C in Fd-3m, Ir on C's site, charge 0, spin 1/2, about C3v symmetry, nucleus: Ir with 12 C at 1.84 to 2.58 Å, part of the defect and with the most spin by PBEsol on HSE06 geometries (remark: transition-metal guests' couplings missed their lab check; the orbital term is left out, and may be large; the isotropic part lacks core polarization) → axial ¹⁹³Ir hyperfine coupling b (A∥ = a + 2b) 47.2 MHz
elemental silicon (Si) in Fd-3m, interstitial vanadium atom at a 90° Shockley partial dislocation, Burgers vector 1/6⟨112⟩, line along ⟨110⟩, glide plane (111), core structure: glide set, with the double-period reconstruction, one defect per 15.4 Å of line by r2SCAN (remark: not checked against measurements) → transition level above the bulk valence band (+1/0, at the core) 0.55 eV, transition level above the bulk valence band (+2/+1, in the bulk) 0.21 eV, transition level above the bulk valence band (+1/0, in the bulk) 0.57 eV
amorphous In-Ga oxide (In:Ga = 1:5), O atom (bonded to 3 Ga; to 2 Ga without the defect; 3.92 Å from the defect) at interstitial H (charge -1; as a hydroxyl; nearest metals Ga at 2.2 Å, Ga at 2.3 Å, Ga at 2.3 Å, Ga at 2.6 Å and Ga at 2.7 Å) by r2SCAN (remark: such values missed their lab check; a learned potential made the glass; metals trap two of the electrons, and in HSE06 such forms are almost never as stable as charge +1; includes a lasting rearrangement of the glass) → quadrupole coupling C_Q of ¹⁷O 5.66 MHz, field-gradient asymmetry η 0.69
In hopping along the Cu/TiN coincidence interface (Cu(111) ∥ TiN(111), Ti-terminated), 4:3 coincidence cell, rotation angle 30°, TiN strained by -2.4% and -2.4% by PBEsol (remark: the same calculation in r2SCAN missed its lab check; an idealized interface) → migration barrier of the pair of substitutional In and a vacancy on Cu sites (along [-101]) 0.78 eV
zinc-blende SiGe in F-43m, V_Si-B_Ge complex, an ordered alloy, charge +1, C3v symmetry, local vibrational mode: the highest of 4, 2-fold degenerate by RPBE at r2SCAN's lattice → harmonic wavenumber (64-site cell, one k-point) 688 cm-1
amorphous Ga-Zn-O with Ga:Zn = 1:5, Zn atom (bonded to 3 O; to 4 O without the defect; 1.61 Å from the defect) at an O vacancy (charge 0; the missing O was bonded to 4 Zn; nearest metals Zn at 1.6 Å, Zn at 1.7 Å, Zn at 1.7 Å, Zn at 2.0 Å and Zn at 3.1 Å) by LAK on r2SCAN geometries (remark: such values missed their lab check; a learned potential made the glass) → quadrupole coupling C_Q of ⁶⁷Zn 28.8 MHz
reaction MoH2Cp2* → MoH2(Cp)* + (Cp)* on Mo(110) precovered with 11.4 NH per nm², cell cross-section 1.75 nm^2 by r2SCAN+rVV10//rev-vdW-DF2 (remark: the same calculation in rev-vdW-DF2 missed its lab check on clean surfaces' barriers) → energy of the transition state relative to the gas-phase reactant 0.92 eV
H-covered Si(001)-2×1, strained by −3.0% in its plane, neutral Ga atom on Si's site, 2.22 nm² cell by HSE06-D3(BJ)//r2SCAN+rVV10 (remark: its k-points omit Γ, so the gap may be too wide) → theoretical gap of the thin slab with its surface states (with Ga in the top atomic layer, without that site's H) 1.53 eV, highest occupied level of the slab (with Ga in the top atomic layer, without that site's H, relative to vacuum) -5.04 eV, lowest unoccupied level of the slab (with Ga in the top atomic layer, without that site's H, relative to vacuum) -3.52 eV
V_N + H near the Al2O3/Al0.25Ga0.75N(0001) interface, 1.5 Å into the Al0.25Ga0.75N from its (0001) gallium-face interface with Al2O3 (interface 1) by TASK (remark: one site in one model; a metastable level in HSE06; the passivant doesn't stay bonded at the defect; includes a wider rearrangement of the stack; its depth differs with its charge; the same calculation in HSE06 missed its lab check) → transition level above valence band of Al0.25Ga0.75N (+4/+3) 2.55 eV, transition level above valence band of Al0.25Ga0.75N (+3/+2) 0.95 eV, transition level above valence band of Al0.25Ga0.75N (+2/+1) 2.40 eV
alpha-trisilicon tetranitride, Mn_i, Δμ_i = 0 for all elements, relative to the elemental phases by HSE06 (remark: a lower state may be missing; a hybrid suits this metal reservoir poorly; not checked against measurements) → formation energy with Fermi level at valence band top (charge -2) 14.31 eV
yttrium interstitial in amorphous SiOCN with 11% hydrogen, averaged over the lowest-energy site in each cell by r2SCAN+rVV10 on r2SCAN geometries (remark: not checked against measurements; the glass is a bond-switching model) → transition level above valence band (+3/+1) 0.97 eV
titanium substituted for aluminum at the symmetrical Σ11 (113)[1-10] tilt boundary in Al3Sc with the L1_2 structure, solute on the Al site 2.6 Å away from the interface plane, boundary area of 1.11 nm² per solute atom by r2SCAN (remark: not checked against measurements) → segregation energy from a substitutional site in bulk Al3Sc (negative if bound) -0.15 eV
amorphous oxide with a metal composition of In:Ga:Zn = 2:1:1, O atom (bonded to 2 In and 2 Zn; 3.19 Å from the defect) at interstitial H (charge +1; as a hydroxyl; nearest metals Zn at 2.5 Å, In at 2.5 Å, Ga at 2.7 Å, In at 2.7 Å and In at 2.9 Å) by HSE06 on r2SCAN geometries (remark: such values missed their lab check; a learned potential made the glass; includes a lasting rearrangement of the glass) → quadrupole coupling C_Q of ¹⁷O 2.48 MHz
GeSe2 in the amorphous state, reaction Se-Se + H2 → Se-H + H-Se of one molecule with one Se-Se bond, one 2.34 Å bond taken as representative, with the attacked Se bonded to 1 Se and 1 Ge and the leaving Se bonded to 1 Se and 1 Ge at an angle of 102° to the bond by rev-vdW-DF2 on r2SCAN+rVV10 geometries (remark: barely checked against measurements; a learned potential made the glass; other bonds change too; probably about 0.2 eV too low, to judge by coupled cluster on molecules) → transition-state energy (relative to the free gas and the empty glass) 1.72 eV, activation barrier (from the molecule's lowest state beside the bond) 1.56 eV
gaseous SiH(OMe), name: hydrido(methoxo)silicon by binary-encounter-Bethe (BEB) theory on Hartree-Fock orbitals with an ωB97M-V threshold (remark: this method missed its lab check) → peak total electron-impact ionization cross section 7.98 Å²
BiSbTe3 in P2/m, Pb_Sb, ordered alloy, at the chemical-potential limit that minimizes the defect formation energy, μ_Pb = -0.97 eV and μ_Sb = -0.33 eV referenced to the elements by r2SCAN+rVV10 with HSE06 band edges + a hydrogenic model with r2SCAN's band mass (remark: an unsure finite-size correction; not checked against measurements) → formation energy with Fermi level at valence band top (charge 0) 0.28 eV